We ran DFT-r2SCAN on a neutral O vacancy (site 2 of 3) in Mn4SnO8 (C2/m) (26-atom cell) (remark: not the ground state) and found that its net μ_spin per cell is 34 μB and its maximum atom-resolved spin moment is 4.244 μB. When antimony replacing molybdenum in WMoS3Se (No. 2) (substitution level 1/4) is calculated with r²SCAN+D3(BJ) (remark: doubtful), the net μ_spin per cell is 0.125 μB and the maximum atom-resolved spin moment is 0.071 μB. We ran DFT-PBEsol on a neutral chlorine vacancy (site 1 of 2) in KLaIn2Cl6 (No. 146) (30-atom simulation cell) and found that its net μ_spin per cell is 1 μB and its maximum atom-resolved spin moment is 0.159 μB. When a neutral zinc vacancy (site 3 of 8) in Zn8S5SeTe2 (No. 156) (48-atom simulation cell) is calculated with DFT-r2SCAN (remark: doubtful), the net μ_spin per cell is 0.497 μB and the maximum atom-resolved spin moment is 0.043 μB. We ran DFT-PBEsol on a neutral yttrium vacancy in a sheet of YFBr2 (36-atom simulation cell) and found that its net μ_spin per cell is 1 μB and its maximum atom-resolved spin moment is 0.189 μB. We ran DFT-PBEsol on hydrogen replacing oxygen (5-fold site) in RbLiCrO4 (No. 159) (substitution level 1/24) and found that its net μ_spin per cell is 1 μB and its maximum atom-resolved spin moment is 0.632 μB. When manganese replacing zinc in LiNbO3-type ZnTiO3 (No. 161) (doped with 25% manganese) is calculated with PBEsol+SOC, the net μ_spin per cell is 5 μB, the maximum atom-resolved spin moment is 4.296 μB and the largest absolute orbital contribution to an atom's magnetic moment is 0.002 μB. When a neutral zinc self-interstitial in ZnV2O6 (No. 38) (36-atom simulation cell) is calculated with EV93 (remark: doubtful), the net μ_spin per cell is 2.008 μB. When a neutral sulfur-on-germanium antisite in CuCrGeS4 (No. 12) (28-atom simulation cell) is calculated with DFT (LDA), the net μ_spin per cell is 0.000 μB and the maximum atom-resolved spin moment is 2.683 μB. When germanium replacing aluminum in WAlO4 (No. 12) (substitution level 1/6) is calculated with r²SCAN-L, the net μ_spin per cell is 1 μB and the maximum atom-resolved spin moment is 0.320 μB. We ran DFT-HSE06 on sulfur replacing nitrogen (5-fold site) in BaCaCoN2 (No. 12) (doped with 12.5% sulfur) and found that its net μ_spin per cell is 7 μB and its maximum atom-resolved spin moment is 1.836 μB. When nitrogen replacing oxygen (site 3 of 3) in monoclinic double perovskite MgLa2HfO6 (doped with 8.33% nitrogen) is calculated with SCAN+rVV10, the net μ_spin per cell is 1 μB and the maximum atom-resolved spin moment is 0.544 μB. We ran r²SCAN+D3(BJ)-ATM on antimony replacing zinc (site 2 of 2) in Zn3Ta2O8 (No. 15) (substitution level 1/6) and found that its net μ_spin per cell is 1 μB and its maximum atom-resolved spin moment is 0.151 μB. We ran DFT-r2SCAN on V substituting for Zr in SrLa2ZrO6 (R3) (1 in 4) and found that its net μ_spin per cell is 1 μB and its maximum atom-resolved spin moment is 0.841 μB. When a neutral nitrogen self-interstitial in In3GaN4 (No. 115) (32-atom simulation cell) is calculated with GAM (remark: doubtful: the moment doesn't fit the electron count, so bands are partly filled on this k-mesh), the net μ_spin per cell is 1.113 μB and the maximum atom-resolved spin moment is 0.335 μB. When a neutral P vacancy (site 4 of 5) in Ga3Al5P5As3 (Cm) (32-atom cell) is calculated with DFT-PBEsol (remark: doubtful: the moment doesn't fit the electron count, so bands are partly filled on this k-mesh), the net μ_spin per cell is 0.778 μB and the maximum atom-resolved spin moment is 0.073 μB. We ran HISS on Sn substituting for Bi in Cu2BiO4 (C2/c) (1 in 4) and found that its net μ_spin per cell is 6.999 μB and its maximum atom-resolved spin moment is 0.752 μB. We ran DFT-r2SCAN on tin replacing phosphorus (site 2 of 2) in CsSiP2O7F (No. 4) (substitution level 1/8) and found that its net μ_spin per cell is 1 μB and its maximum atom-resolved spin moment is 0.760 μB. When manganese replacing chromium (site 2 of 2) in CaCr2Se4 (No. 10) (substitution level 1/8) is calculated with r²SCAN+rVV10, the net μ_spin per cell is 25.01 μB and the maximum atom-resolved spin moment is 4.022 μB. We ran AM05 on a neutral titanium-on-niobium antisite (4-fold site) in ZnTiNb2O8 (No. 3) (24-atom simulation cell) and found that its net μ_spin per cell is 1 μB. When selenium replacing nitrogen in CuBC4N4 (No. 215) (substitution level 1/16) is calculated with DFT-r2SCAN, the net μ_spin per cell is 1 μB and the maximum atom-resolved spin moment is 0.397 μB. When Mg3Nb2O7F (No. 8) (distant dopant pair) is calculated with DFT-PBEsol, the net μ_spin per cell is 2 μB and the maximum atom-resolved spin moment is 0.379 μB. We ran WC on molybdenum replacing platinum in PtS (No. 131) (doped with 12.5% molybdenum) (remark: doubtful: the moment doesn't fit the electron count, so bands are partly filled on this k-mesh) and found that its net μ_spin per cell is 3.582 μB and its maximum atom-resolved spin moment is 2.864 μB. We ran rVV10 on a neutral molybdenum vacancy (next to 6 Se) in WMo3Se7Te (No. 6) (24-atom simulation cell) (remark: doubtful) and found that its net μ_spin per cell is 0.444 μB and its maximum atom-resolved spin moment is 0.173 μB.